Formula  Space group  Method  Bulk modulus K [GPa]
ZrMoN$_{2}$  P$\bar{6}$m2  PET-MAD-S 1.6 (machine-learned potential)  246
Cd$_{3}$Hg$_{2}$Te$_{5}$  R3m  PBE  35